compound & symmetry & case & functional & median group velocity of heat-carrying phonons along the direction of lowest thermal conductivity [km s⁻¹] & κ-weighted median phonon lifetime for transport along the least conductive direction [ps] \\
\hline
CoPt3O8 & R-3m & at 300 K & r²SCAN+rVV10 & 1.1 & 65 \\
β-Ge3N4 & P63/m & at 300 K & r2SCAN & 2.8 & 34 \\